We ran HSE06 hybrid DFT on Zr2Ti2PbAs (space group No. 107) (in the unit cell of Zr2Ti2PbSb) and found that its DOS near EF (about ±0.2 eV) is 0.598 states/eV per atom.
We ran HSE06 hybrid DFT on Pt3Cu2 (space group No. 166) (remark: doubtful: the average over energy may be far from the value at the Fermi level itself, and can even change the other way) and found that its DOS near EF (about ±0.2 eV) is 0.468 states/eV per atom.
We ran mBEEF on Y2NiP (space group No. 38) and found that its DOS near EF (about ±0.2 eV) is 0.674 states/eV per atom and its Fermi velocity averaged over the Fermi surface is 2.707 10⁵ m/s.
We ran HISS+SOC on LaAgAs (space group No. 187) and found that its DOS near EF (about ±0.2 eV) is 0.579 states/eV per atom and its Fermi velocity averaged over the Fermi surface is 4.193 10⁵ m/s.
We ran DFT (PBEsol) on VPd3Au2 (space group No. 65) (in the unit cell of TiPd3Au2) and found that its DOS near EF (about ±0.2 eV) is 0.921 states/eV per atom, its spin polarisation near the Fermi level is 44.32 % and its largest local spin magnetic moment μ_spin is 1.330 μB.
We ran r2SCAN+rVV10 on vulcanite copper(II) telluride (space group No. 59) (+3% (001) biaxial strain) and found that its DOS near EF (about ±0.2 eV) is 0.399 states/eV per atom, its Fermi velocity averaged over the Fermi surface is 6.514 10⁵ m/s and its average in-plane stress (σxx + σyy)/2 (tensile > 0) is 2.109 GPa.
When ReGe (space group No. 198) (in the unit cell of ReSi) is calculated with r2SCAN meta-GGA, the DOS near EF (about ±0.2 eV) is 0.616 states/eV per atom.
When Rh5Pt (space group No. 123) is calculated with r2SCAN meta-GGA, the DOS near EF (about ±0.2 eV) is 1.348 states/eV per atom, the polarization-averaged intraband plasma energy is 8.817 eV, the intraband plasma energy for polarisation parallel to the basal plane is 9.021 eV, the Drude plasma energy ħω_p along the c axis is 8.392 eV, the direction-averaged ρλ is 3.730 10⁻¹⁶ Ω m² and the ρλ figure of merit for basal-plane transport is 3.529 10⁻¹⁶ Ω m².
We ran r2SCAN meta-GGA on TaHfMo4 (space group No. 164) (in the unit cell of TaNbMo4) and found that its DOS near EF (about ±0.2 eV) is 0.708 states/eV per atom, its polarization-averaged intraband plasma energy is 6.832 eV, its intraband plasma energy for polarisation parallel to the basal plane is 6.756 eV, its Drude plasma energy ħω_p along the c axis is 6.980 eV, its direction-averaged ρλ is 7.411 10⁻¹⁶ Ω m² and its ρλ figure of merit for basal-plane transport is 7.583 10⁻¹⁶ Ω m².
When Na2AgAuTe2 (space group No. 187) is calculated with DFT-LDA, the DOS near EF (about ±0.2 eV) is 0.031 states/eV per atom.
We ran DFT (PBEsol) on CuAuSn (space group No. 139) (+4.5% strain along [110], no Poisson relaxation) and found that its DOS near EF (about ±0.2 eV) is 0.315 states/eV per atom, its energy difference ΔE with respect to the unstrained lattice is 13.18 meV atom⁻¹ and its axial stress under uniaxial loading (tensile positive) is 4.830 GPa.
When Li3Ga (space group No. 225) is calculated with r2SCAN+rVV10, the DOS near EF (about ±0.2 eV) is 0.376 states/eV per atom and the Fermi velocity averaged over the Fermi surface is 8.559 10⁵ m/s.
When Au3In (space group No. 194) is calculated with HSE06 hybrid DFT, the DOS near EF (about ±0.2 eV) is 0.298 states/eV per atom.
We ran TPSS on Pb3Ge5 (space group No. 38) and found that its DOS near EF (about ±0.2 eV) is 0.195 states/eV per atom.
When B2 CoGa (space group Pm-3m) is calculated with HISS, the DOS near EF (about ±0.2 eV) is 0.246 states/eV per atom and the Fermi velocity averaged over the Fermi surface is 4.177 10⁵ m/s.
We ran DFT (PBEsol) on PtNi7 (space group Fm-3m) and found that its DOS near EF (about ±0.2 eV) is 1.585 states/eV per atom, its spin polarisation near the Fermi level is -75.79 % and its largest local spin magnetic moment μ_spin is 0.774 μB.
When WRu2Co (space group No. 123) is calculated with r2SCAN meta-GGA, the DOS near EF (about ±0.2 eV) is 0.816 states/eV per atom, the Fermi velocity averaged over the Fermi surface is 4.107 10⁵ m/s, the polarization-averaged intraband plasma energy is 5.851 eV, the intraband plasma energy for polarisation parallel to the basal plane is 6.073 eV, the Drude plasma energy ħω_p along the c axis is 5.380 eV and the direction-averaged ρλ is 7.485 10⁻¹⁶ Ω m².
When HfTi2N2 (space group No. 71) (P = 10 GPa) is calculated with DFT-LDA, the DOS near EF (about ±0.2 eV) is 0.376 states/eV per atom.
When Zr2CoSi2 (space group No. 12) (-3% strain along [100], no Poisson relaxation) is calculated with r2SCAN meta-GGA, the DOS near EF (about ±0.2 eV) is 0.633 states/eV per atom, the energy difference ΔE with respect to the unstrained lattice is 13.46 meV atom⁻¹ and the axial stress under uniaxial loading (tensile positive) is -9.442 GPa.
We ran WC on ZnPd2Cu (space group No. 225) (under biaxial strain of +1.6% in the (110) plane, other dimensions fixed) and found that its DOS near EF (about ±0.2 eV) is 0.182 states/eV per atom and its Fermi velocity averaged over the Fermi surface is 9.182 10⁵ m/s.
When YTiHfIr2 (space group No. 119) (in the unit cell of YTiNbIr2) is calculated with r2SCAN meta-GGA, the DOS near EF (about ±0.2 eV) is 0.784 states/eV per atom, the polarization-averaged intraband plasma energy is 3.197 eV, the intraband plasma energy for polarisation parallel to the basal plane is 3.058 eV, the Drude plasma energy ħω_p along the c axis is 3.460 eV, the direction-averaged ρλ is 16.30 10⁻¹⁶ Ω m² and the ρλ figure of merit for basal-plane transport is 17.80 10⁻¹⁶ Ω m².
We ran HSE06 hybrid DFT on CaPdNiP2 (space group No. 119) (+3.6% uniaxial deformation along [001]) and found that its DOS near EF (about ±0.2 eV) is 0.338 states/eV per atom, its energy difference ΔE with respect to the unstrained lattice is 11.24 meV atom⁻¹ and its axial stress under uniaxial loading (tensile positive) is 6.243 GPa.
When Ca3Ag2Ga (space group No. 123) is calculated with optB86b-vdW, the DOS near EF (about ±0.2 eV) is 0.614 states/eV per atom.
When Ir3In2Al (space group No. 123) is calculated with r2SCAN-L, the DOS near EF (about ±0.2 eV) is 0.327 states/eV per atom.